First-principles data

Y2C3N6 [C2/m, monoclinic] | PET-MAD-S 1.6 (machine-learned potential) | E_f -1.00 eV/atom
Ti4RuAu [P4/mmm] | optPBE-vdW | E_f -0.44 eV/atom
AgC2N3 [Pnma, orthorhombic] | GAM (remark: doubtful: it includes the strain energy of another functional's geometry) | E_f 0.33 eV/atom
CdHg2S2Se [C2] | rev-vdW-DF2 | computed minimum direct band gap 0.797 eV
intermetallic Ru7In3 [C2/m, monoclinic] | PBEsol | density of states within about 0.2 eV of the Fermi energy 1.006 states/eV per atom | isotropic shear modulus μ (Hill approximation) 54.54 GPa | polycrystalline Young's modulus (Hill) 151.2 GPa | νH 0.386 | longitudinal sound velocity vl (polycrystalline) 5.061 km s⁻¹ | aggregate shear-wave velocity VS 2.179 km s⁻¹
Zn5HgS5Se [P3m1, trigonal] | PBEsol | E_f -0.66 eV/atom
NbCr3C4 (niobium chromium carbide) [Fmm2, orthorhombic] | PBEsol | atomic volume 8.9 Å³/atom
CdLiBN2 [I-4m2, tetragonal], on the lattice of LiMgBN2 | PBEsol | C44 -20.72 GPa
PtHfSe3Te [Cm, monoclinic], at 1.5 GPa | TM | density of states within about 0.2 eV of the Fermi energy 0.227 states/eV per atom
Tl2TeCl4I2 [I4/m, tetragonal] | PBEsol | volumetric mass density 5.411 g/cc | average nearest-neighbor distance 2.800 angstrom | lattice parameter a 7.202 angstrom | c-axis lattice parameter 11.03 angstrom | average distance from the Tl site to its 12 nearest neighbors 3.729 angstrom
Te [P3_121, trigonal], +1.8% shear strain between [11-20] and [1-100] | r2SCAN+D3(BJ) | strain energy Es 0.422 meV per atom | shearing stress 0.221 GPa
intermetallic NbWCo9Cu [R3m, rhombohedral] | SevenNet-0 (machine-learned potential) | atomic volume 11.9 Å³/atom